Calculated properties

Task: estimate the optB88-vdW result for Cu3Ni2AgIn2 in R3m (remark: doubtful: it includes the strain energy of another functional's geometry).
Answer: formation energy per atom 0.09 eV atom⁻¹

Task: estimate the DFT-PBEsol result for B19 VPt.
Answer: formation energy per atom -0.58 eV atom⁻¹

Task: estimate the DFT-PBEsol result for TlInF6 in R-3.
Answer: formation energy per atom -2.13 eV atom⁻¹

Q: What does MACE-MPA-0 (machine-learned potential) give for Ti4GaC2Se in P-6m2?
A: The formation energy per atom is -0.92 eV atom⁻¹.

Task: estimate the RPA@r²SCAN result for Zr2HgAl in Amm2.
Answer: formation energy per atom -0.32 eV atom⁻¹

Task: estimate the DFT-PBEsol result for NaLiTa2O6 in R3 (R3 order with 23% unlike pairs).
Answer: formation energy per atom -2.52 eV atom⁻¹

Q: What does DFT (LDA) give for LiZn2AlSe4 in I-4?
A: The formation energy per atom is -0.86 eV atom⁻¹.

Task: estimate the AM05 result for CaNi2AlIn in I-4m2 (remark: doubtful: it includes the strain energy of another functional's geometry).
Answer: formation energy per atom -0.17 eV atom⁻¹